## BaCuAgSnS3Se [P1]
HSE06 hybrid DFT results
remark: doubtful: the cell and its end members may not have kept one structure
energy of mixing from BaAg2SnS3Se and BaCu2SnS3Se in the P1 structure: 3.741 meV/atom